Simulation summary

When an isolated pair of neutral B and P atoms (lowest electronic state found, head-on collision, by centre-of-mass energy) is calculated with scalar-relativistic LDA (remark: not checked against measurements), the apsis of the collision at 1 eV is 1.268 Å, the apsis of the collision at 3 eV is 1.220 Å, the apsis of the collision at 10 eV is 1.104 Å, the apsis of the collision at 30 eV is 0.920 Å, the apsis of the collision at 100 eV is 0.651 Å and the apsis of the collision at 300 eV is 0.4506 Å.
We ran HSE06-D3(BJ)//r2SCAN+rVV10 with a ωB97M-V cluster correction on the etch step (*O)3Si(OH) + HF(g) → (*O)3SiF + H2O(g) (HF replacing OH) on amorphous SiO2 with 2.1 OSiMe3 and 2.1 OH per nm² (at the Si that starts bonded to O at 1.60, O at 1.61, O at 1.62 and O at 1.65 Å, whose 1.62 Å bond breaks, 1.45 nm² cell) (remark: r2SCAN+rVV10 missed its lab check on barriers; one patch of a glass that a learned potential made; one site of one small amorphous model) and found that its E_a (from the adsorbed state) is 1.20 eV, its TS energy relative to isolated reactants is 0.74 eV and its reverse activation energy relative to the adsorbed products is 1.37 eV.
We ran r²SCAN on a vanadium atom occupying a C lattice site in 3C-SiC and found that its d_min(V–C), q = 0 is 2.17 Å and its off-center displacement of V (charge state 0) is 1.31 Å.
We ran r2SCAN+rVV10 on InP (110) surface, bare before adsorption, with 2.7 × 10¹⁴ Cl atoms/cm² adsorbed (1.47 nm² cell) (remark: a rebuilt layer, which a real surface needn't reach) and found that its mean net atomic charge (Bader) before modification, surface In that gains 1 added Cl neighbours is 0.89 e, its ⟨q_Bader⟩ after modification, surface In coordinated by 1 added Cl is 1.04 e, its mean d(In–P) of intact back bonds, pre-modification, surface In receiving 1 added Cl is 2.529 Å and its average length of the unbroken In–P back bonds after surface modification, for surface In atoms with 1 added Cl attached is 2.548 Å.
We ran HSE06 on r2SCAN+rVV10 geometries on rs-GaN with 12.5 cation% Mg and 12.5 cation% Zr (stress-free, one quasi-random Ga36Mg6Zr6N48 cell) (remark: this method missed its lab check) and found that its theoretical E_gap (counting any defect levels) is 2.78 eV.
When atomic H on the Al/Sc-terminated Al3Sc(111) surface (1.1 H atoms/nm², most stable site) is calculated with rev-vdW-DF2, the height h of H above the top atoms of the bare surface is 0.76 Å, the shortest d(H–Al) is 1.89 Å, the shortest d(H–Sc) is 2.03 Å and the Bader charge on H is -0.86 e.
When an O atom (neighbours Ga at 1.82 Å (which has 4 O), Zn at 1.99 Å (4 O), In at 2.10 Å (5 O)) in reduced-density amorphous InGaZnO4 (ρ = 5.53 g cm⁻³) (defect-free, quenched sample 2, 1 eV broadening, energy scale calibrated to ZnO's measured peak) is calculated with r2SCAN with a full core hole (remark: not checked against measurements; a learned potential made the glass), the O K-edge absorption cross section at the 1st of 4 peaks is 1.05 Mb, the cross section at the 2nd of 4 maxima in the O K-edge NEXAFS is 0.79 Mb, the peak absorption cross section σ_peak at the oxygen K edge (3rd peak out of 4) is 0.75 Mb and the O K-edge XAS peak cross-section (peak 4 of 4) is 0.48 Mb.
We ran transition-state theory on r2SCAN+rVV10 on the reaction Sr-O + H2O → Sr-OH + H-O of one molecule with one Sr-O bond in SrTiO3 in the amorphous state (at one 2.41 Å bond picked for a low product, with the attacked Sr bonded to 7 O, and the leaving O to 1 Ti and 3 Sr at angles of 98°, 112° and 116° to the bond) (remark: not checked against measurements; a learned potential made the glass; other bonds change too; the search is unsure in glasses with a metal; the attacked bond doesn't fully break; no tunnelling or back reaction) and found that its decadic logarithm of the rate coefficient in s⁻¹ for a molecule in the site neighbouring the bond at 400 °C is 8.8, its log10 of the number of reactions per bond per second at 400 °C when equilibrated with the gas at 1 bar is 8.7, its decadic logarithm of the rate coefficient in s⁻¹ for a molecule in the site neighbouring the bond at 900 °C is 10.6 and its log10 of the number of reactions per bond per second at 900 °C when equilibrated with the gas at 1 bar is 7.2.
When A15 V3Sb [Pm-3n] (r2SCAN structure) is calculated with LAK, the ⟨v_F⟩ is 2.28 ×10⁵ m/s.
When Zr7As4 [C2/m] (r2SCAN structure, axes b < c < a) is calculated with r2SCAN + Boltzmann transport with a constant mean free path (remark: this method missed its lab check; a component's sign depends on the scattering that is assumed; the bands' parts of the mean Hall coefficient nearly cancel, so unequal scattering could change even its sign; so anisotropic that a polycrystal's value can lie far from the mean), the orientation-averaged normal Hall coefficient at 295 K (low field, negative for n-type conduction) is 1.45 ×10⁻¹⁰ m³/C.
We ran r2SCAN+rVV10 on wurtzite AlN with Yb on 25% of the cation sites (stress-free, one quasi-random Al36Yb12N48 cell) and found that its cell volume divided by the number of cation sites is 23.49 Å³, its axial ratio is 1.556 and its mean internal coordinate u is 0.3901.
We ran rev-vdW-DF2 on atomic H on N-precovered Mo(110) (8.0 N/nm²) (1.12 nm² cell) and found that its Bader charge on the adsorbate (net) is -0.36 e, its adsorbate-induced work function change is 0.02 eV and its highest adsorbate normal-mode frequency (harmonic approximation) is 1285 cm-1.
When W on Ga's site in wurtzite GaN [P63mc] is calculated with r²SCAN, the Bader charge on W for defect charge state q = +3 is 2.53 e, the Bader charge on W for defect charge state q = +2 is 2.27 e and the Bader charge on W for defect charge state q = +1 is 1.96 e.
When an inhibitor layer of acetic acid (bound by AcOH + H* → C2H3O2* + H2) on Si(100)-2×1:H, with a single H on every dimer atom (1.18 nm² cell) is calculated with r2SCAN+rVV10 (remark: this method missed its lab check on layers' densities and losses; this layer may not form), the incremental reaction energy per molecule from 0 to 0.8 molecules per nm² is -0.71 eV, the incremental reaction energy per molecule from 0.8 to 1.7 molecules per nm² is -0.77 eV, the incremental reaction energy per molecule from 1.7 to 2.5 molecules per nm² is -0.76 eV, the incremental reaction energy per molecule from 2.5 to 3.4 molecules per nm² is -0.83 eV, the incremental reaction energy per molecule from 3.4 to 4.2 molecules per nm² is -0.71 eV and the incremental reaction energy per molecule from 4.2 to 5.1 molecules per nm² is -0.75 eV.
We ran ωB97X-D3(BJ) on gaseous Ti(NH2)4⁺ (doublet, cation of: tetraamidotitanium) and found that its smallest titanium–nitrogen internuclear separation (central atom to ligand) is 1.845 Å, its longest Ti–N distance from the central atom to a ligand is 2.096 Å, its N-Ti-N bond angle (min.) is 96 ° and its widest angle at titanium between two Ti–N bonds is 116 °.
We ran r2SCAN+rVV10 on the reaction GeH4(g) → GeH3* + H* (dissociative adsorption; GeH3 goes to the Ga atom and H to the Si atom) at the two atoms of one dimer (bare Si and bare Ga) on clean Si(001)-2×1 (2.36 nm² cell) and found that its d(Ge–Ga) at the TS (bond formed) is 3.23 Å, its d(H–Si) at the TS (bond formed) is 1.69 Å, its TS bond length of the Ge–H bond that is cleaved is 1.85 Å and its lower limit of the transition-state imaginary frequency is 693 cm-1.
When the reaction O-H* + HfCl4 → O-HfCl3* + HCl at a full inhibitor layer of bis(dimethylamino)dimethylsilane (bound by SiMe2(NMe2)2 + H* → SiC4H12N* + C2H7N; 1.7 per nm²) on amorphous HfO2 with 6.7 OH/nm² (1.19 nm² cell) is calculated with HSE06-D3(BJ)//r2SCAN+rVV10 (remark: not checked against measurements; one patch of a glass that a learned potential made), the E_TS relative to the separated reactants is -0.88 eV, the activation barrier relative to the adsorbed state is 1.57 eV and the change in transition-state energy on inhibition, inhibited minus uninhibited, most favourable site on each surface is 0.89 eV.
We ran r2SCAN+rVV10 on antipolar Pbca-Hf0.5Zr0.5O2 with 6.25% of the host cations replaced by nickel and 3.12% of the oxygen sites left vacant to compensate (stress-free, one quasi-random Hf15Zr15Ni2O62 cell) and found that its cell volume divided by the number of cation sites is 33.17 Å³ and its total magnetic moment of the cell (spin only, ferromagnetic initialization) is 4 μ_B.
We ran ωB97M-V//ωB97X-D3(BJ) on gas-phase cleavage of the parent ion YHCl2⁺ into the fragment ion YCl2⁺ and atomic H (remark: not checked against measurements) and found that its dissociation energy at 0 K is 0.12 eV.
When a Si atom (bonded to 1 H at 1.67 Å and 4 Si at 2.35 to 2.54 Å; bonded to the added H; 8.8 Å into the Si from the interface) at interstitial H (charge -1; 7.9 Å into the Si from the interface) in a stack of Si4O5N2 on (001)-oriented Si is calculated with r2SCAN ΔSCF on HSE06 geometries (remark: atoms' shifts narrowly missed their lab check; one small model of the interface; the frozen core made Si's shifts 12% too large in test molecules), the Si 2p CLS vs. the average BE inside defect-free Si is -0.42 eV.
We ran a mean-field microkinetic model on rev-vdW-DF2 (worse than guessing on published processes) on thermally activated (plasma-free) ALD of NiSi2 on NiSi2(111) with Si termination, half-cycles in the order Ni(PF3)4, Si3H8 (doses: 10 Pa for 2 s then 100 Pa for 10 s, with 5 s purges) (remark: this model missed its lab check; no growth of NiSi2; that may be false, as this functional puts deposition too far uphill) and found that its net per-cycle Ni growth at 400 °C is 0.00 atoms/nm² and its net per-cycle Si growth at 400 °C is 0.00 atoms/nm².
When BH2OCH(CH2N(CH3)2)(CH3)* on Ni(111) is calculated with RPBE//rev-vdW-DF2 (remark: the same calculation in rev-vdW-DF2 missed its lab check), the ΔE_ads (negative for stable adsorption) is 0.00 eV and the ΔE_form against gas-phase BH3, H2O, CH4, NH3 and H2 is 4.10 eV.
We ran HSE06 on oxygen vacancy in amorphous indium–gallium oxide (In:Ga atomic ratio 1:2) (180-atom sample no. 5, Fermi level at the conduction band minimum, against ½O2) (remark: a learned potential made the glass; not checked against measurements) and found that its lowest defect formation energy over all sites, charge state +2 is 2.44 eV and its lowest defect formation energy over all sites, charge state 0 is 2.73 eV.
When the gas-phase reaction MnCp(CO)2(N2) → MnCp(CO)2 + N2 is calculated with PBE0-D3(BJ), the Mn-N bond length to the leaving ligand in the reactant is 1.845 Å, the sum of Wiberg-Mayer bond orders to the leaving ligand is 0.59, the k_rel (relaxed force constant) of the bond undergoing dissociation is 226 N/m, the Bader charge of the leaving ligand in the reactant is -0.22 e and the electronic dissociation energy with fragments kept at their geometries in the reactant is 142 kJ mol⁻¹.